trigonal K3Cl2I (P-3m1, No. 164), (11-20) surface, d_slab = 9.2 Å; DFT-r2SCAN; ionization potential 5.50 eV
tetragonal barium selenide (Ba2Se3) (I41md, No. 109), (110) surface, d_slab = 12.8 Å; rev-vdW-DF2; ionization potential 4.78 eV
monoclinic Bi2La4AsN2 (C2/m, No. 12), (010) surface, d_slab = 8.3 Å; BEEF-vdW; ionization potential 3.16 eV
triclinic Sn3Se2S4 (P-1, No. 2), isolated sheet, layer count 1; DFT (LDA); ionization potential 6.66 eV
GeSi2 (I41/amd), (100) surface, 7.8 Å film, hydrogen-capped; DFT-PBEsol; ionization potential 4.60 eV
orthorhombic AlSiP3 (Pnma, No. 62), (100) surface, d_slab = 5.9 Å; WC (remark: doubtful: the cells may differ in a second way, such as a distortion that only some of them made, so their differences needn't come from the stated change); ionization potential 5.12 eV
trigonal magnesium beryllium nitride (MgBe2N2) (P-3m1, No. 164), (10-11) surface, d_slab = 6.8 Å; DFT-HSE06; ionization potential 4.77 eV
SrLaCuSe3 (P21/m), (010) surface, 10.3 Å film; DFT-HSE06; ionization potential 5.51 eV